Computed values

Calculations on PbSnSb2Te2 (P3m1) with GGA-PBEsol yield a calculated density of 7.26 g/cm³ and a DOS(EF) of 0.07 per eV per atom. Calculations on RaBaNb2O7 (Cmc21, no. 36) with a switching path (energies and Berry phases in r2SCAN) yield a theoretical polarization switching field of 1.0 MV/cm.